Q: What does DFT (r2SCAN) give for tetragonal AgInS$_2$ (-3% isotropic strain within the (001) plane)?
A: The a is 5.715 Å, the c-axis lattice parameter is 11.84 Å, the theoretical density is 4.925 g/cm³, the mean nearest-neighbor separation is 2.490 Å, the minimum first-shell coordination distance d$_{min}$ of S is 2.475 Å and the longest S–neighbour distance in the first coordination sphere is 2.535 Å.
In the lab, unstrained AgInS2 (chalcopyrite, I-42d) shows a = 5.836, c = 11.179 Å and a density of 5 g/cm³ (X-ray).

Q: What does DFT (PBEsol) give for Ge6SSe4Te (P3m1) (remark: doubtful: the gap is so narrow that the bands may be inverted)?
A: The effective mass of electrons is 0.14 mₑ.

Task: estimate the DFT (PBEsol) result for Cu$_3$Si (P6$_3$/mmc, #194).
Answer: average volume per atom 11.5 Å^3/atom

Q: What does DFT (r2SCAN) give for ordered Ga$_{0.75}$Al$_{0.25}$P (Pmm2, #25)?
A: The lowest zone-centre optic mode frequency (negative when imaginary) is 97.62 1/cm, the lattice thermal conductivity (κ$_{xx}$ + κ$_{yy}$ + κ$_{zz}$)/3 at 300 K is 49.45 W/mK and the average lattice thermal conductivity of the isotopically pure crystal at 300 K is 50.86 W/mK.